DFT results

[DFT-r2SCAN] Ta2N (P-31m), Sc substituting for Ta, 1 in 18: density of states within about 0.4 eV of the Fermi energy = 0.288 states/eV per atom
[DFT (LDA)] Ca₃Mg₄Y₂ (P3̄m1, No. 164): density of states within about 0.2 eV of the Fermi energy = 1.047 states/eV per atom
[DFT-HSE06] HfZrIrCo (F-43m) (remark: not the ground state): average volume per atom = 17.2 Å³ per atom
[DFT-PBEsol] NiAl₂O₄ (I4₁/amd, No. 141), Ru atom occupying an Al lattice site, substitution level 1/8: density of states within about 0.4 eV of the Fermi energy = 0.465 states/eV per atom, spin polarisation in the vicinity of the Fermi level = -83.88 %, total spin moment ms of the cell = 9 μB, largest on-site spin moment = 1.523 μB
[PET-OMat-S (machine-learned potential)] Ta₄B₇P (P6/mmm, No. 191), far configuration: pair interaction energy E_int (negative values indicate attraction) = -0.625 eV
[DFT-PBEsol] (100) RbSrSb surface (P4/nmm, No. 129), 8.4 Å slab: surface energy per unit area = 0.41 J/m2
[DFT-r2SCAN] ordered Ga₀.₅Al₀.₅As (P3m1, No. 156), neutral missing As atom (site 5 of 6), 48-atom supercell, elemental reference states (remark: doubtful): defect formation enthalpy ΔHf = 4.38 eV
[BEEF-vdW] Ni₈In₂Bi (P4/mmm, No. 123): density of states within about 0.4 eV of the Fermi energy = 1.002 states/eV per atom
[PET-OMat-S (machine-learned potential)] ordered Cd₀.₈Zn₀.₂S₀.₈Te₀.₂ (Imm2, No. 44): ΔHf = -0.60 eV/atom
[MACE-MPA-0 (machine-learned potential)] PbSbO₂I (Cmcm, No. 63): bulk modulus B0 = 40 GPa
[r2SCAN-L] (110) Sn₃AsTe₂ surface (I4/mmm, No. 139), 12.1 Å slab (remark: doubtful: it includes the strain energy of another functional's geometry): surface energy per unit area = 0.15 J/m2
[HISS] (100) ZnAl surface (P4/nmm, No. 129), 12.7 Å slab: computed bandgap = 0.00 eV
[HSE12s] (101) TiW₂ surface (I4/mmm, No. 139), 11.9 Å slab (remark: doubtful: it includes the strain energy of another functional's geometry): surface energy per unit area = 3.20 J/m2
[HSEsol] Sr₂AsI, (112̄0)-cut slab, thickness ≈ 9 Å, indices referred to the ordered cell, N substituted for the outermost As: ionisation energy = 3.04 eV
[DFT-r2SCAN] Nb₅Mo₄Al (P4/mmm, No. 123): length of lattice vector a = 3.261 Å, c-axis length = 15.74 Å, calculated density = 8.683 g cm⁻³, average nearest-neighbor distance = 2.770 Å, minimum interatomic distance = 2.734 Å
[EAM (force field)] Co₄Ni₃Pt₃ (Cmmm, No. 65): average volume per atom = 11.9 Å³ per atom